{"compound": "non-crystalline InGaZnO₄ formed by cooling at 270 kelvin per picosecond", "system": "O atom (bonded to 2 Ga and 1 Zn; 3.69 Å from the defect) at interstitial H (charge +1; as a hydroxyl; nearest metals Ga at 2.6 Å, Zn at 2.7 Å, In at 2.7 Å, In at 3.0 Å and In at 3.0 Å)", "method": "LAK on r2SCAN geometries", "remark": "such values missed their lab check; a learned potential made the glass; includes a lasting rearrangement of the glass", "¹⁷O QCC (C_Q) [MHz]": 4.28}